Calculated properties

Al2InGaO6 in No. 164, neutral O self-interstitial, 30-atom supercell, referenced to the pure elements by MACE-MPA-0+D3(BJ) (machine-learned potential) → formation energy 1.90 eV
NiFeSb in No. 160, Au on the Ni site, site fraction 1/8 by r2SCAN meta-GGA → substitution energy 1.08 eV
MgZnO2 in P3m1, Fe substituting for Zn, 1 in 9 by AM05 (remark: doubtful: it includes the strain energy of another functional's geometry) → substitution energy 1.68 eV
In2Ga2As3Sb in No. 160, Sn on the Ga site (next to 3 As and 1 Sb), doped with 12.5% tin by DFT (PBE) → lattice constant a 4.346 Å, lattice constant c 42.38 Å, mean distance from the doped site to its 4 nearest neighbours 2.778 Å, change in volume per atom 2.080 %
IrPtSi2 in Pmn21 by DFT (PBE) → density of states within about 0.4 eV of the Fermi level 0.146 states/eV per atom
Ge2N2O in Cm, P substituting for O, 1 in 6 by AM05 → net spin moment of the cell 1 μB, largest spin moment on one atom 0.351 μB
kotulskite (PdTe) in No. 194, Au on the Pd site, site fraction 1/16 by DFT (PBEsol) → density of states within about 0.4 eV of the Fermi level 0.497 states/eV per atom
MnBi2Se2Te2 in No. 166, neutral Se vacancy, 28-atom supercell, referenced to the pure elements by PBE+D3(BJ) → formation energy 2.59 eV
In2GaAl2P5 in No. 8, neutral Al self-interstitial, periodic cell with 30 atoms by DFT (PBEsol) → computed widest gap near the Fermi level 1.000 eV, computed gap between filled and empty levels 0.000 eV
TiIrO4 in No. 65 by SevenNet-l3i5 (machine-learned potential) → volume 10.9 Å³ per atom
SnGeSe2 in No. 26, 2D sheet, layer number N = 1 by DFT-LDA (remark: doubtful) → electron affinity 3.94 eV
InAl2P2As in No. 44, (100) surface, film 4.0 angstroms in thickness by DFT (PBEsol) → mean distance to the nearest neighbour 2.357 Å, distance between the film's outermost nuclei 2.632 Å, shortest distance between two atoms 2.295 Å
Si3C in No. 156, (11-20) surface, film 6.7 angstroms in thickness by r2SCAN meta-GGA → electron affinity 4.49 eV
Ni2GeSi in No. 31, (100) surface, film 3.4 angstroms in thickness by DFT (PBE) → surface energy 1.46 J/m²
Ta2NbSb in No. 40 by MACE-MPA-0 (machine-learned potential) → formation energy -0.17 eV per atom
Hg2Zn3S5 in No. 8, neutral S vacancy (site 4 of 5), 30-atom supercell, referenced to the pure elements by r2SCAN meta-GGA → formation energy 2.26 eV